[r2SCAN+rVV10] O(2×1)/W(110) with threefold-hollow adsorption at θ_O = 0.5, surface O atom (bonded to 3 W, and to Ti of the adsorbate; 0.3 Å above the adsorbate-free surface's top heavy atom; one of 2 alike) beside the adsorbed product of the step TiCl4 → TiCl3* + Cl*, θ = 0.88 nm⁻² (remark: the product may have lower forms): minimum O–W bond length = 2.04 angstrom, maximum O–W bond length = 2.54 angstrom, length of the O-Ti bond to the adsorbed species = 1.87 angstrom